Formula  Case  Method  Remark  Result
free pair of neutral copper and hafnium atoms  lowest electronic state found, head-on collision, by centre-of-mass energy  scalar-relativistic ωB97M-V  not checked against measurements  distance of closest approach (at 300 eV) 0.854 Å; distance of closest approach (at 1000 eV) 0.646 Å; distance of closest approach (at 3000 eV) 0.4717 Å
*Si2H6 → *SiH3SiH2 + *H on Mo(110) predosed with fluorine to 10.7 atoms nm⁻²  1.12 nm² cell  harmonic transition-state theory on optB88-vdW//rev-vdW-DF2  the same calculation in rev-vdW-DF2 missed its lab check on clean surfaces' barriers; the layer has a lower arrangement that the search missed; any barrier to entering the layer is left out  log10 of the reaction probability per collision from the gas (300 °C, if the layer doesn't block it) 0.0
alpha-quartz SiO2  Zr–vacancy complex (Zr_Si–V_O), charge -1, spin 1/2, about C1 symmetry, nucleus: Si with 3 O at 1.68 Å, 2.66 Å from the atom with the most spin  HSE06  the isotropic part lacks core polarization  isotropic ²⁹Si hyperfine coupling a 79.0 MHz; axial ²⁹Si hyperfine coupling b (A∥ = a + 2b) -6.44 MHz
4H-SiC  Al–O complex (Al_Si–O_i), 4H polytype, charge 0, spin 1/2, on the quasi-cubic site of Si, about Cs symmetry, nucleus: Si with 1 O at 1.67 Å and 3 C at 1.83 to 1.85 Å, 2.63 Å from the atom with the most spin  r2SCAN on HSE06 geometries  -  net spin on the atom (in its Voronoi cell) 0.014 electrons